First-principles data

The (100) surface of V5Au (Cmmm) (6.5 Å film) was studied in mBEEF (remark: doubtful: it includes the strain energy of another functional's geometry), where its surface energy equals 2.52 J/m².

Within r²SCAN, a neutral Si vacancy in MnP-type NiSi (Pnma) (32-atom cell) is found to have a density of states within about 0.4 eV of the Fermi level of 0.271 states/eV per atom.